First-principles data

Within HSEsol, Zr4CrC2N3 (I4mm) (remark: not the ground state) is found to have a calculated E$_{gap}$ of 0.00 eV.

C$_{10}$H$_{20}$MgO$_{12}$ (P$\bar{1}$) (P = 0.5 GPa) was studied in HSE06+D3(BJ), where its calculated E$_{gap}$ equals 4.24 eV.